Calculated properties

Within GGA-PBEsol, layered hexagonal aluminum nitride ([0001] axis strained uniaxially by -2.4%) is found to have a mean electronic relative permittivity of 4.638, a long-wavelength refractive index (mean over directions) of 2.154 and a birefringence (extraordinary less ordinary index) of 0.076. Measurements on unstrained AlN (P63mc) find an electronic permittivity of 4.6. Measurements on unstrained AlN (phase not stated) find a refractive index of 2.2 (visible light).
A 2D form of bismuth telluroiodide (ε_biax = +2% in plane) was studied in HSE03, where its calculated band gap equals 1.82 eV.
monoclinic YLuSi₂O₇ (space group C2/c) was studied in r²SCAN, where its hole mass (harmonic mean over directions) equals 2.562 m_e and its energy relative to the C2 order equals 1.894 meV/atom.
HfW3Se8 (space group P1) was studied in SCAN, where its calculated band gap equals 0.00 eV.
InGaAl2Se6 (space group R3) (-1% uniaxial strain along [11-20]) was studied in GW (G0W0 from PBEsol) (remark: doubtful: the step to a band edge, which was taken from another method's bands, may not hold here), where its calculated band gap equals 0.85 eV.
Within r²SCAN, HfZrRe2Si2 (space group Amm2) is found to have a density of states within about 0.4 eV of the Fermi level of 0.237 states/eV per atom.
Mn6AlGaC2 (space group Fm-3m) (spins ferromagnetic) was studied in GGA-PBE, where its volume equals 11.1 Å³/atom.
Within GGA-PBEsol, trigonal NbW₂ (space group P-3m1) is found to have a volume of 16.2 Å³/atom.
Within r²SCAN, cubic mercurous fluoride (space group F-43m) (remark: doubtful: it includes the strain energy of another functional's geometry) is found to have an energy relative to the I4/mmm structure of 455.2 meV/atom.
Within SevenNet-l3i5 (machine-learned potential), NbZrO4 (space group Pmn21) is found to have a bulk modulus of 199 GPa.
trigonal Ba₃P₂As₄I₄ (space group P3m1) was studied in AM05 (remark: doubtful: it relaxed to a cell whose proportions differ from the given one's by over 8%), where its density of states within about 0.4 eV of the Fermi level equals 0.561 states/eV per atom.
Within HSE06@PBE, tetragonal PbZnO₂ (space group P4mm) ([110] axis strained uniaxially by +1.2%) is found to have a calculated band gap of 2.88 eV.
monoclinic Hf₂Sn₂S₇Se (space group Cm) (+2% isotropic strain within the (001) plane) was studied in GGA-PBEsol, where its lattice constant a equals 12.96 Å, its lattice constant b equals 7.396 Å, its lattice constant c equals 7.290 Å, its density equals 5.215 g/cm³, its mean distance to the nearest neighbour equals 2.547 Å and its shortest distance from Se to its first shell of neighbours equals 2.670 Å.
Within r²SCAN, a 2D form of boron nitride (uniaxial ε = +2.4% along the shortest lattice translation) is found to have an energy relative to the unstrained cell of 13.58 meV/atom and a uniaxial stress, positive in tension of 6.592 N/m.
Sn (space group Pm-3m) (at 4 GPa) was studied in optB86b-vdW, where its density of states within about 0.2 eV of the Fermi level equals 0.537 states/eV per atom and its mean Fermi velocity equals 13.45 10⁵ m/s.
tetragonal MnFe₅Ni₆ (space group P4/mmm) was studied in MACE-MPA-0 (machine-learned potential), where its lowest optical phonon at the zone centre (negative if imaginary) equals 55.69 cm⁻¹.